Calculated properties

crystal & space group & theory & ε$_{2}$^inter(3 eV) & ε$_{2}$^inter(5 eV) \\
\hline
orthorhombic Ni$_{2}$RhP & Cmcm & r²SCAN & 12 & 6.5 \\